Computed values

| Crystal | Symmetry | Functional | Shear modulus [GPa] | Young's modulus [GPa] |
|---|---|---|---|---|
| Ta5Te2 | No. 139 | r2SCAN+rVV10 | 34 | 89 |
| CdSb2 | No. 164 | r2SCAN+rVV10 | 21 | 55 |
| rock-salt neodymium bismuthide | - | r2SCAN+rVV10 | 34 | 85 |
| CdAu2F8 | P4/mcc | r2SCAN | 20 | 47 |